DFT results

LDA predicts that Pb substituting for In (site 6 of 6) in In6GaAs7 in Cm (1 in 18) (remark: doubtful: it includes the strain energy of another functional's geometry) has a substitution energy E_sub of 1.08 eV.
r²SCAN gives a neutral Cu-on-Pt antisite (site 2 of 4) in Pt9Cu2In in P4/mmm (24-atom cell, from the pure elements) an E_form of 0.03 eV.
HSE06 gives a (100)-cut slab of Hf4 Se1 (about 8 Å thick, with zirconium in place of the outermost hafnium) a calculated energy band gap of 0.00 eV.
PBEsol predicts that a (010)-oriented Al2 In2 P1 Sb3 surface in Cm, monoclinic (10.9 Å thick layer) has a surface energy of 0.55 J/m2.
r²SCAN gives neutral N at an interstitial site in Ag2 La5 Sb1 in I4/mcm, tetragonal (32 atoms per supercell) a DOS within ~0.4 eV of EF of 1.109 states/eV per atom.
TM predicts that a neutral B vacancy in B2 N1 Rh2 Sr1 in I4/mmm, tetragonal (30-atom simulation cell, with respect to the elemental phases) (remark: doubtful: it includes the strain energy of another functional's geometry) has an E_form of 4.13 eV.
HSE06 gives Ag1 Al1 S1 Se1 in I2₁2₁2₁, orthorhombic a calculated largest energy gap near the Fermi level of 2.688 eV and a calculated highest occupied to lowest unoccupied eigenvalue gap of 2.688 eV.
HSE06 gives C2 Ca1 Co1 O6 in R-3, rhombohedral a cell length a of 4.825 Å and a unit-cell parameter c of 16.08 Å.
HSE06 gives Al3 Ga1 P4 S12 Se4 in P1, triclinic a calculated energy band gap of 3.10 eV.
HSE06 predicts that Cr1 Mn1 O8 Ti2 in Cm, monoclinic has a magnetic moment of 0.42 Bohr magnetons per atom.
AM05 gives the (101) surface of Ba4CaZn in P4/mmm (8.0 Å film) a WF of 0.65 eV.
PET-OMat-S (machine-learned potential) gives Co4 Hf1 Zn4 Zr3 in Cm, monoclinic a volume per atom of 15.4 Å³/atom.
HLE17 predicts that Al1 B1 Cu4 Ga2 S8 in C2, monoclinic has a calculated energy band gap of 2.17 eV.
LAK gives the (110) surface of Ge2Si3 in C2/c (9.4 Å film, hydrogen-capped) an E_vac − E_VBM of 4.97 eV.
HSE06 gives a neutral Fe vacancy in Ba3 Fe2 O9 Sc1 in P-3m1, trigonal (30 atoms per supercell) a DOS within ~0.4 eV of EF of 0.046 states/eV per atom, a spin polarisation in the vicinity of the Fermi level of -81.07 %, a net spin magnetization integrated over the cell of 12 μ_B and a highest spin moment of any atom of 2.802 μ_B.
HSE06 predicts that the (001) surface of Ni6AuZn5 in P2/m (12.5 Å film) (remark: doubtful: it includes the strain energy of another functional's geometry) has a surface energy of 1.59 J/m2.
HSE06+D3(BJ) gives a 2D form of germanium monophosphide in R-3m, rhombohedral (thickness of 3 layers) an EA of 4.52 eV.
PBEsol predicts that a neutral Ag vacancy (site 1 of 5) in Ag5Cu4 in I4mm (36-atom cell, Ag-rich) (remark: doubtful: it relaxed to a cell whose proportions differ from the given one's by over 8%) has an E_form of 0.91 eV.
r²SCAN predicts that a neutral Cu antisite on the Si site (site 1 of 4) in Cu1 La2 Ni1 Si4 in Amm2, orthorhombic (32 atoms per supercell) has a DOS within ~0.4 eV of EF of 0.359 states/eV per atom.
HSE06 predicts that L21 Zr₂TiAl has a DOS within ~0.4 eV of EF of 0.499 states/eV per atom, a spin polarisation in the vicinity of the Fermi level of -35.74 % and a highest spin moment of any atom of 1.874 μ_B.
HSEsol gives the (11-20) surface of CoPdGe2Si2 in R3m (5.9 Å film) a WF of 4.91 eV.
PBEsol gives neutral H at an interstitial site in Au3 Pd1 in Pmm2, orthorhombic (32 atoms per supercell) a DOS within ~0.4 eV of EF of 0.351 states/eV per atom.
r2SCAN+D4 gives a (10-10)-oriented ε-diindium trisulfide surface (3.8 Å thick layer) a surface energy of 0.33 J/m2.
PBEsol gives NaLiNb2Se4 in P-3m1 a conduction-band effective mass of 0.52 m_0.
mBEEF predicts that a neutral O vacancy in Sc2NO in R-3m (28-atom cell, from the pure elements) (remark: doubtful: it includes the strain energy of another functional's geometry) has an E_form of 6.50 eV.
v2-sregTM gives Hf incorporated on the Co sublattice in Heusler TiCo₂Al (1 in every 16 substituted) a DOS within ~0.4 eV of EF of 0.452 states/eV per atom, a spin polarisation in the vicinity of the Fermi level of 58.67 %, a net spin magnetization integrated over the cell of 8.998 μ_B and a highest spin moment of any atom of 0.979 μ_B.
optB88-vdW predicts that a (110)-oriented Heusler HfPd₂Sn surface in Fm-3m, cubic (4.6 Å thick layer) (remark: doubtful: it includes the strain energy of another functional's geometry) has a surface energy of 1.24 J/m2.
rev-vdW-DF2 predicts that Au substituting for Ta in C40 TaSi2 in P6422 (16.7% Au) has a DOS within ~0.4 eV of EF of 0.302 states/eV per atom.
r2SCANh predicts that Ge1 O3 Sn1 in R-3, rhombohedral has a median photon energy of the optical transitions of 8.205 eV.
r²SCAN gives Zn substituting for In (site 2 of 2) in Ti4AuIn3 in P4/mmm (1 in 12) a cell length a of 2.960 Å, a unit-cell parameter c of 16.57 Å, a mean dopant–neighbour distance over the 12 closest atoms of 2.932 Å and a ΔV_atom/V_atom of -1.224 %.
HSE06 predicts that Cd4TeSe2S in Pm has a calculated energy band gap of 1.30 eV.
optB88-vdW gives La substituting for Ba in Ba2LuTaO6 in Fm-3m (1 in 8) a calculated largest energy gap near the Fermi level of 3.448 eV and a calculated highest occupied to lowest unoccupied eigenvalue gap of 0.000 eV.